Computed values

Within r2SCAN meta-GGA, interfacial Ag in the Ru(0001)/N-TiN(111) coincidence interface (N-terminated TiN) (substituting for Ru 0.8 Å from the interface plane, one solute atom per 1.01 nm², matched at 16:13 surface cells, rotated by 13.9°, TiN strained by 0.3% and 0.3%) (remark: not checked against measurements; an idealized interface, with no sites tried inside the TiN) is found to have an E_seg vs. substitutional solute in bulk Ru (E_seg < 0: segregation favored) of -0.89 eV.